r²SCAN+U gives BaNiO2 (Cmcm) a G of 30.9 GPa, a tensile modulus of 82.6 GPa, a negative ratio of transverse to axial strain of 0.34, a ρ_calc of 6.03 g/cc, a bulk modulus (K) of 84.0 GPa and a universal elastic anisotropy index of 2.7.
r²SCAN gives Ti4ZnAlN2 (P-6m2) a G of 117 GPa, a tensile modulus of 283 GPa, a negative ratio of transverse to axial strain of 0.21, a ρ_calc of 4.97 g/cc, a bulk modulus (K) of 161 GPa and a universal elastic anisotropy index of 0.04.
r²SCAN+U predicts that Ba₂FeScO₅ (Cmc2₁) has a G of 36.9 GPa, a tensile modulus of 96.8 GPa, a negative ratio of transverse to axial strain of 0.31, a ρ_calc of 5.38 g/cc, a bulk modulus (K) of 85.2 GPa and a universal elastic anisotropy index of 1.6.
r²SCAN predicts that Zr₅Ru₄Ir (P4/mmm) has a G of 79.6 GPa, a tensile modulus of 210 GPa, a negative ratio of transverse to axial strain of 0.32, a ρ_calc of 10 g/cc, a bulk modulus (K) of 195 GPa and a universal elastic anisotropy index of 0.19.
r²SCAN gives Mg₅Pd₄Zn₄ (I4/m) a G of 22.9 GPa, a tensile modulus of 63.1 GPa, a negative ratio of transverse to axial strain of 0.38, a ρ_calc of 6.19 g/cc, a bulk modulus (K) of 85.6 GPa and a universal elastic anisotropy index of 2.6.
r²SCAN gives CoRu3 (P-6m2) a G of 161 GPa, a tensile modulus of 408 GPa, a negative ratio of transverse to axial strain of 0.27, a ρ_calc of 11.6 g/cc, a bulk modulus (K) of 291 GPa and a universal elastic anisotropy index of 0.10.
r²SCAN+U predicts that Fe2InO4 (C2/m) has a G of 56.0 GPa, a tensile modulus of 152 GPa, a negative ratio of transverse to axial strain of 0.35, a ρ_calc of 5.72 g/cc, a bulk modulus (K) of 171 GPa and a universal elastic anisotropy index of 0.21.
r²SCAN+rVV10 predicts that Y₅Sn₂Bi₂ (Cmce) has a G of 32.9 GPa, a tensile modulus of 83.9 GPa, a negative ratio of transverse to axial strain of 0.27, a ρ_calc of 7.01 g/cc, a bulk modulus (K) of 61.8 GPa and a universal elastic anisotropy index of 0.69.